{"formula": "RbLiTeO3·2H2O", "sg": "P1", "xc": "HSE06", "calculated band-gap energy [eV]": 5.21}
{"formula": "Sc6GeS4", "sg": "Cmcm", "xc": "HSE06", "calculated band-gap energy [eV]": 0.00}
{"formula": "Tl3VBr6", "sg": "P21/c", "xc": "r2SCAN+U+rVV10", "calculated band-gap energy [eV]": 1.05}
{"formula": "Na3Ca2AuO6", "sg": "C2/m", "xc": "HSE06", "calculated band-gap energy [eV]": 3.28}
{"formula": "LiPbBiF8", "sg": "I-4", "xc": "HSE06", "calculated band-gap energy [eV]": 4.07}
{"formula": "Y8GeSe4S3", "sg": "R-3m", "xc": "HSE06", "calculated band-gap energy [eV]": 0.00}
{"formula": "Sr3UO6", "sg": "P21/c", "xc": "HSE06", "calculated band-gap energy [eV]": 4.13}
{"formula": "KSr3BiO6", "sg": "R-3c", "xc": "HSE06", "calculated band-gap energy [eV]": 3.22}
{"formula": "SrLaCuRuO6", "sg": "Pc", "xc": "r2SCAN+U", "calculated band-gap energy [eV]": 1.03}
{"formula": "ScAuSi", "sg": "P-62m", "xc": "HSE06", "calculated band-gap energy [eV]": 0.00}
{"formula": "CeEuCr2O6", "sg": "Imm2", "xc": "HSE06", "calculated band-gap energy [eV]": 0.30}
{"formula": "CaFeV(P2O7)2", "sg": "P1", "xc": "HSE06", "calculated band-gap energy [eV]": 2.36}
{"formula": "TlGaTe2", "sg": "I4/mcm", "xc": "HSE06", "calculated band-gap energy [eV]": 0.90, "experimental value": "band gap 1.2 eV (indirect)"}
{"formula": "L21 Co2ZrGa", "xc": "r2SCAN", "calculated band-gap energy [eV]": 0.00}
{"formula": "K2Pb(SeO4)2", "sg": "R-3m", "xc": "HSE06", "calculated band-gap energy [eV]": 5.30}
{"formula": "BiGaSbO6", "sg": "P-31c", "xc": "HSE06", "calculated band-gap energy [eV]": 0.00}